Calculations on Ba2Zn2AsSbF2 (#99) with DFT-PBEsol yield a bulk elastic modulus of 51 GPa.

With DFT (r2SCAN), we obtain for hematophanite-type Pb4Fe3O8Br (at 3 GPa) an average volume per atom of 14.7 Å³/atom.

Calculations on Zn4HgSeTe4 (I4mm) with DFT (r2SCAN) yield a mass per unit volume of 6.903 g/cm3, a mean nearest-neighbour distance of 2.646 Å, a unit cell dimension a of 3.884 Å, a unit-cell edge length c of 33.54 Å and a mean bond length between the Zn site and its 6 nearest neighbours of 2.948 Å.

With PBEsol+DMFT, we obtain for NbMo4Co (F-43m) (remark: not the ground state) a maximum long-time d-shell magnetic moment in the paramagnetic phase of 0.904 Bohr magnetons, a largest unscreened (instantaneous) d-shell local moment of 1.756 Bohr magnetons and a mass enhancement factor of 1.458.

With DFT (LDA), we obtain for RbMg4PAs2 (P4/mmm) a Voigt–Reuss–Hill shear modulus of 19.33 GPa, an aggregate Young's modulus Y (VRH) of 48.45 GPa, a single-crystal elastic constant C11 of 91.57 GPa, a single-crystal elastic constant C12 of 16.26 GPa and a single-crystal elastic constant C13 of 11.73 GPa.

With DFT (r2SCAN), we obtain for NiAg8In5 (#38) a distance from nickel to the furthest atom in its first coordination sphere of 3.110 Å.

Calculations on PSeCl (#11) with r2SCAN+D3(BJ) (remark: doubtful: it relaxed to a cell whose proportions differ from the given one's by over 8%) yield an imaginary refractive index (193 nm) of 2.130.

With DFT (LDA), we obtain for Li2MnCl4 (#121) (+2.4% biaxial strain in the (001) plane) an average volume per atom of 21.6 Å³/atom.